compound; symmetry; functional; result
La6ZnSe5; C2/m; r2SCAN+rVV10; "wavelength (dip in reflectance) 470 nm; reflectance (dip in reflectance) 16 %"
C₃H₄AgN₃; Pna2₁; r2SCAN+rVV10; formation energy 0.02 eV per atom
BaSb(PO4)2; P-3; r2SCAN meta-GGA; "Neel temperature 4.1 K; mean field temperature 5.0 K; Curie Weiss temperature -0.65 K; magnon bandwidth 3.1 meV"
MgVGe; P4/nmm; r2SCAN meta-GGA; "sunlight absorbed by an opaque piece 51 %; daylight through a 10 nm film 26 %; mean interband ε2 from 800 to 2500 nm 24"